Calculated properties

We ran r2SCAN meta-GGA on Ag2KAsCl6 (R-3, no. 148) and found that its total (electronic + ionic) dielectric constant is 20.9.

When TeS2 (R-3m, no. 166) (ε_biax = -1% in the (0001) plane) is calculated with vdW-DF3-opt2, the V/N is 24.5 A^3/atom.

When Ba2Pb3SnS6 (C2) is calculated with HSE06 hybrid DFT, the highest zone-center phonon frequency of the computed cell is 243.2 cm-1.

When HgCd2Be2Se5 (R3m, no. 160) is calculated with DFT (PBEsol), the V/N is 23.5 A^3/atom.

When Al2InN3 (P-3m1, no. 164) (+2% axial strain in the [1-100] direction) is calculated with HSE06 hybrid DFT, the theoretical minimum direct energy gap is 4.018 eV.

We ran vdW-DF3-opt2 on Al3Pd2Y (P6/mmm, no. 191) and found that its lowest optical-branch frequency at the BZ center (negative for an imaginary mode) is 107.0 cm-1.

We ran DFT (PBEsol) on TaVIn (Imma) and found that its V/N is 17.0 A^3/atom.

We ran DFT (PBEsol) on PdInCu (P21/m, no. 11) and found that its lowest optical-branch frequency at the BZ center (negative for an imaginary mode) is 85.10 cm-1, its electron-phonon coupling constant λ is 0.260 and its average distance an electron travels between collisions at 300 K is 17.08 nm.

We ran RPA@r2SCAN on HfAl2MgO6 (R3, no. 146) and found that its heat of formation is -3.38 eV atom⁻¹.

When CuTiZr2 (P4/mmm, no. 123) is calculated with SevenNet-0 (machine-learned potential) (remark: doubtful: it relaxed to a cell whose proportions differ from the given one's by over 8%), the V/N is 19.2 A^3/atom.

When CuSn2 (I4/mcm, no. 140) is calculated with optB86b-vdW, the heat of formation is -0.01 eV atom⁻¹.

We ran rVV10 on V2Te (P4/nmm, no. 129) and found that its D(E) averaged from about 0.2 eV below to about 0.2 eV above E_F is 0.910 states/eV per atom.

We ran DFT (PBEsol) on BeNaSb (P-6m2, no. 187) and found that its heat of formation is -0.14 eV atom⁻¹.

We ran MACE-MPA-0 (machine-learned potential) on Mo6AlGe (Pm-3) and found that its V/N is 15.4 A^3/atom.

We ran DFT (PBEsol) on ZrCdK2O4 (I-4, no. 82) and found that its bulk modulus B is 39 GPa.

We ran r2SCAN meta-GGA on Cd3Hg3S2Se4 (P1) and found that its V/N is 28.0 A^3/atom.

When AlB2-type CaSi2 is calculated with DFT-LDA, the D(E) averaged from about 0.4 eV below to about 0.4 eV above E_F is 0.483 states/eV per atom.

When Cu2MgB2 (I4/mmm, no. 139) is calculated with MACE-MPA-0 (machine-learned potential) (remark: without LO-TO splitting), the highest-frequency Γ mode without LO–TO splitting is 717 cm-1.

We ran DD-RSH-CAM on AlYN2 (P3m1, no. 156) (ε = +3% along [1-100], all other strain components zero) and found that its theoretical VBM–CBM gap is 3.05 eV.

When ThCdLi2Te4 (P2/m, no. 10) is calculated with r2SCAN+SOC (remark: doubtful: it includes the strain energy of another functional's geometry), the heat of formation is -1.07 eV atom⁻¹.

We ran HSE06 hybrid DFT on Ti2S (P63/mmc, no. 194) (remark: without LO-TO splitting) and found that its highest-frequency Γ mode without LO–TO splitting is 372 cm-1.

We ran PET-OMat-S (machine-learned potential) on w-InN ([1-100], [0001] shear strain component = +4.5%) and found that its strain-induced change in total energy is 5.177 meV atom⁻¹ and its σ_shear is 2.244 GPa.

We ran r2SCAN+D3(BJ) on LuZrTi2P2 (I4mm) (+0.75% biaxial strain in the (001) plane) and found that its theoretical VBM–CBM gap is 0.00 eV.

When GeH3Cl (Cmc21, no. 36) (under 4.5 GPa pressure) is calculated with GW (G0W0@HSE06), the theoretical VBM–CBM gap is 7.40 eV.